Simulation summary

At the BLYP level, an In-for-Fe substitution in Fe2CaBa3O9 (P-3m1) (1 in 4) (remark: doubtful: the moment doesn't fit the electron count, so bands are partly filled on this k-mesh) shows a net μ_spin per cell of 3.73 μB and a maximum local spin moment of 2.226 μB.

According to optB88-vdW, a neutral C interstitial in Ca2HfPt4Ga3 (P-4m2) (30-atom cell) has a density of states N(E) averaged over approximately EF ± 0.4 eV of 0.405 states/eV per atom.

At the WC level, a Cu-for-Si substitution in ditantalum silicide (I4/mcm) (1 in 8) (remark: doubtful: it includes the strain energy of another functional's geometry) shows a substitution energy of 1.3 eV.

According to DFT-PBEsol, ordered La2Te2.75S0.25 (C2) has a ΔHf of -1.5 eV/atom.

At the DFT-r2SCAN level, a Co-for-Ru substitution in AuRu2La5 (Fmmm) (1 in 8) shows an a of 11.10 Å, a lattice parameter b of 11.16 Å, a c-axis length of 14.14 Å, a ⟨d⟩ from the doped site to its 9 NNs of 2.992 Å and a ΔV_atom/V_atom of -0.516 %.

At the DFT-r2SCAN level, InBNP (Cm) shows a density of states N(E) averaged over approximately EF ± 0.2 eV of 0.221 states/eV per atom.

At the DFT-PBEsol level, a Ge-for-As substitution in Cu3K2RbAs2 (R-3m) (1 in 8) (remark: doubtful) shows a net μ_spin per cell of 0.400 μB and a maximum local spin moment of 0.063 μB.

At the DFT-PBEsol level, a (100)-oriented surface of Ga5Mn2 (P4/mbm) (8.7 Å film) shows a nearest-neighbor distance averaged over all atoms of 2.548 Å, a geometric slab thickness excluding atomic radii of 8.117 Å and a minimum nearest-neighbour distance of 2.513 Å.